DFT results

B3As2Sb (P3m1), (11-20) surface, 3.5 Å film by DFT-PBEsol -> electron affinity 4.20 eV
MoW₂S₅Te (Cm), V_{S}× defect (site 1 of 5), 27-atom cell, from the pure elements by r²SCAN+D3(BJ) -> formation energy 3.24 eV
HfSSe (P3m1), isolated sheet, 1 layer by PBE+D3(BJ) -> cleavage energy 0.41 J/m2
indium(I) chloride (InCl) (Cmcm) by DFT (LDA) (remark: doubtful: it includes the strain energy of another functional's geometry) -> formation energy -0.88 eV/atom [experimental value: InCl (P213): formation enthalpy = -186 kJ/mol (298 K)]